Crystal  System  Method  Remark  Result
gaseous Mn(CF3)(CO)3  name: tricarbonyl(trifluoromethyl)manganese  ωB97M-V//ωB97X-D3(BJ)  not checked against measurements  electron affinity E(optimized neutral) − E(optimized anion) 1.98 eV
gaseous Zr(OMe)4(PH3)  name: tetramethoxo(phosphine)zirconium  r²SCAN-D4//ωB97X-D3(BJ)  not checked against measurements; the ion is at best metastable  electron affinity E(optimized neutral) − E(optimized anion) -0.10 eV; vertical detachment energy of the anion 0.87 eV